First-principles data

compound, case, theory, remark, final-state term of ΔE_B(O 1s) relative to the substrate peak [eV]
hydroxylated wurtzite ZnO(0001) surface with 5.6 OH per nm² in bridge sites, "surface O atom (bonded to H and Zn, and to Zn of the adsorbate; donating an H bond to O; 0.6 Å above the adsorbate-free surface's top heavy atom) beside intact adsorbed ZnEt2, coverage 0.92 per nm²", r2SCAN ΔSCF on r2SCAN+rVV10 geometries, "its lab check passed, but had no case like this; the slab has an unscreened polarization field; at best metastable, as a reacted form is lower; a bond of the surface opens", 0.88